First-principles data

* AbC/AcB structure of antiparallel (AP) bilayer HfS2, under 4 GPa of vertical compressive stress, atomic planes lettered upward, capitals mark anions: rev-vdW-DF2 with spin-orbit coupling (remark: not checked against measurements) electrostatic potential offset Δφ of the upper layer relative to the lower (averaged over atomic positions) 28.6 mV
* an antiparallel bilayer of SnSe2 in AbC AcB stacking, under a vertical pressure of 4 GPa, sites lettered from the bottom, anions in capitals: HSE06 on r2SCAN+rVV10 geometries (remark: not checked against measurements) electrostatic potential offset Δφ of the upper layer relative to the lower (averaged over atomic positions) 49.3 mV
* AbBcA BaCcB structure of bilayer α-In2Se3 with octahedral sides in and tetrahedral sides out, biaxially strained by +2%, stacking written from the bottom layer up, anion sites capitalized: rev-vdW-DF2 with spin-orbit coupling (remark: not checked against measurements) electrostatic potential offset Δφ of the upper layer relative to the lower (averaged over atomic positions) 34.4 mV
* parallel-aligned InSe homobilayer with AbbA-BccB stacking order, biaxially strained by -1%, stacking written from the bottom layer up, anion sites capitalized: HSE06 on r2SCAN+rVV10 geometries (remark: not checked against measurements) electrostatic potential offset Δφ of the upper layer relative to the lower (averaged over atomic positions) -3.3 mV
* a parallel bilayer of BN in Ab Bc stacking, under a vertical pressure of 2 GPa, sites lettered from the bottom, anions in capitals: rev-vdW-DF2 with spin-orbit coupling (remark: not checked against measurements) electrostatic potential offset Δφ of the upper layer relative to the lower (averaged over atomic positions) 187.5 mV
* a bilayer of α-In2Se3-type Ga2Se3 (fourfold side down) on α-In2Se3-type Ga2Se3 (fourfold side up) in AcBbA BcCaB stacking, sites lettered from the bottom, anions in capitals: rev-vdW-DF2 with spin-orbit coupling (remark: not checked against measurements) electrostatic potential offset Δφ of the upper layer relative to the lower (averaged over atomic positions) -26.0 mV